Simulation summary

- TiV2Se6 [C2/m], 2D sheet, 1 monolayer: rVV10 mean nearest-neighbour distance 2.518 Å, vertical distance between the top and bottom atoms 3.197 Å, a-axis length 3.456 Å, cell length b 18.00 Å
- MgTaRh2 [I4/mmm], (100) slab, thickness t = 6.3 Å: r²SCAN surface energy 2.1 J m-2
- NaRuBi2O6 [P21/c], (001) slab, thickness t = 4.0 Å: HSE (remark: not the ground state) electron affinity (EA) 3.4 eV
- ZrCd3 [Pm-3m], (111) surface, 7.5 Å film: SevenNet-0 (machine-learned potential) surface energy 0.8 J m-2
- D022 TiAl3 [I4/mmm], point defect In(Ti), 1/16 substitution: GGA-PBEsol substitutional energy 2.9 eV
- rock salt YP [Fm-3m]: WC electronic density of states near the Fermi level (within about 0.4 eV) 0.111 states/eV per atom
- WP2 [C2/m]: GGA-PBEsol electronic density of states near the Fermi level (within about 0.4 eV) 0.302 states/eV per atom
- Fe3Co7Pd2 [Pmmm], point defect H(i) (q = 0), cell size N_atoms = 36: r²SCAN (remark: doubtful: two programs disagree under PBEsol) maximum atom-resolved spin moment 3.090 μB
- Rb3AuSn4 [Pmmn]: r²SCAN volume per atom 40 Å³/atom
- BaMnCO3F2 [P63/m], neutral Ba vacancy, 48-atom cell: PBE0 (remark: doubtful: the cell's symmetry or starting geometry may have kept it from a lower structure) calculated widest gap in the density of states around EF 4.338 eV, calculated occupied-unoccupied gap 0.000 eV, maximum atom-resolved spin moment 4.064 μB
- Ni2B [Pnma], (001) surface, 6.2 Å film: HSE12 electron work function 4.9 eV
- Cu2VSe4 [P-42m]: LDA (remark: doubtful: it includes the strain energy of another functional's geometry) formation energy -0.3 eV atom⁻¹